Compound  Symmetry  System  Theory  Remark  Highest zone-center phonon [cm⁻¹]  experimental value
hexagonal AuIn  P63/mmc  -  DFT (r2SCAN)  without LO-TO splitting  148  -
cubic beryllium oxide  Pm-3n  10 GPa  DFT-PBEsol  without LO-TO splitting  1087  BeO (bromellite, P63mc) at ambient pressure: highest zone-centre phonon = 1097 cm⁻¹ (Raman)
rhombohedral Al2AsBi  R3m  -  DFT (r2SCAN)  without LO-TO splitting  361  -
cubic K3NbS4  I-43m  constrained to the Tl3NbS4 lattice  DFT-PBEsol  without LO-TO splitting  415  -
orthorhombic ZrAuLi2  Pmm2  -  DFT-PBEsol  without LO-TO splitting  388  -
YAgSSe  P21  -  r2SCAN+D3(BJ)-ATM  without LO-TO splitting  291  -
tetragonal LiZnAsO4  I-4  constrained to the LiZnPO4 lattice  DFT (r2SCAN)  without LO-TO splitting  840  -
hexagonal Ti2Hf3CN4  P-6m2  -  DFT (r2SCAN)  without LO-TO splitting  626  -
Na2AgCl3  Immm  +2% biaxial strain in the (001) plane  DFT (r2SCAN)  without LO-TO splitting  180  -
tetragonal yttrium niobate  -  -  DFT (r2SCAN)  without LO-TO splitting  801  YNbO4 (M fergusonite (monoclinic), C2/c): highest zone-centre phonon = 832 cm⁻¹ (Raman-active modes only, Raman spectroscopy)
trigonal MgCd4Hg3S8  P3m1  -  PET-MAD-S 1.6+D3(BJ) (machine-learned potential)  without LO-TO splitting  360  -
rhombohedral Na3MnH6  R-3  (11-20) biaxial strain, ε = -3.6%  DFT (r2SCAN)  without LO-TO splitting  1845  -
La2AsTe  R-3m  -  DFT (r2SCAN)  without LO-TO splitting  169  -
tetragonal Sr2Ca2P2S  I4/mmm  -  PET-OMat-S (machine-learned potential)  without LO-TO splitting  448  -
tetragonal Ti2Pt2NiCuAl2  P-4m2  -  SevenNet-l3i5 (machine-learned potential)  doubtful: it relaxed to a cell whose proportions differ from the given one's by over 8%; without LO-TO splitting  326  -
hexagonal Ti3IrCuIn3  P-6  -  PET-MAD-S 1.6 (machine-learned potential)  without LO-TO splitting  242  -